Computed values

Within HSE06-D3(BJ)//r²SCAN+rVV10, the etch reaction AlF3(s) + 2 Hhfac(g) → AlF(hfac)2(g) + 2 HF(g) of periodic bulk crystal of AlF3 (R-3c) (remark: only r2SCAN+rVV10 has a lab check's verdict) is found to have an overall ΔE per removed atom of 2.10 eV.
Within r²SCAN+rVV10, the reaction Al* + 3 F* + 3 HCOOH(g) → Al vacancy + Al(HCOO)3(g) + 3 HF(g) at a top Al atom (originally bonded to 2 O and 2 F) on amorphous-phase Al2O3, θ(F) = 7.2 nm⁻² (1.11 nm² surface cell) (remark: this method missed its lab check on which materials etch; one patch of a glass that a learned potential made; the surface is metastable, as it has a lower form) is found to have an overall ΔE per removed atom of 3.11 eV.